First-principles data

According to r2SCAN, Rh<sub>5</sub>Pt<sub>3</sub> (I-4m2, tetragonal) has an E<sub>form</sub> of -0.02 eV per atom.
According to PBEsol, InGaAlSb<sub>3</sub> (Cm, monoclinic) has a lowest optical-branch frequency at the BZ center (negative for an imaginary mode) of 44.63 cm-1.
At the MACE-MPA-0 (machine-learned potential) level, Co<sub>2</sub>VGeSi<sub>2</sub> (P4/mmm, tetragonal) shows a lowest optical-branch frequency at the BZ center (negative for an imaginary mode) of 75.82 cm-1.
At the HSE06 level, CdLaAu<sub>2</sub>Zn<sub>2</sub> (P-3m1, trigonal) ([11-20] axis strained uniaxially by +0.75%) shows a calculated electronic band gap of 0.00 eV.